First-principles data

Rb2CdF2Cl2 in I4/mmm, (100) surface, 9.1 Å film; r2SCAN+D3(BJ)-ATM; electron affinity 1.94 eV
CaCu₂GaGe in Imm2, Ge_Cu⁰ (5-fold site), 25-atom supercell, elemental reference states; HSE06 (remark: doubtful: it includes the strain energy of another functional's geometry); defect formation energy -0.39 eV
In₂Se in Cmcm; HSE06 (remark: doubtful: it includes the strain energy of another functional's geometry); energy of formation -0.34 eV per atom
V₂W in P6₃/mmc, Va_V⁰ (site 2 of 2), supercell size: 36 atoms; PBEsol; density of states within about 0.4 eV of the Fermi level 0.873 states/eV per atom